According to PBE, the (001) facet of barium nickel arsenide BaNi<sub>2</sub>As<sub>2</sub> (space group C2/m, monoclinic) (3.9 Å thick) has a density of states within about 0.2 eV of the Fermi level of 0.552 states/eV per atom.
According to PBE, the (11-20) facet of ZrSiC<sub>2</sub> (space group R3m, rhombohedral) (9.9 Å thick) has an electron affinity of 2.86 eV.
According to PBEsol+D3(BJ), the neutral point defect Va<sub>As</sub> (site 2 of 7) in indium gallium arsenide In<sub>2</sub>Ga<sub>5</sub>As<sub>7</sub> (space group P1, triclinic) (28-atom host supercell, chemical potentials taken from the elemental phases) (remark: doubtful: it includes the strain energy of another functional's geometry) has a formation energy of 3.20 eV.
At the LDA level, the (110) facet of zinc-blende cadmium(II) sulfide (12.6 Å thick) shows an ionization potential of 6.06 eV. Measurements on CdS (phase not stated) find an ionisation energy of 6.7 eV (single crystal, (110) face, 1x1 surface).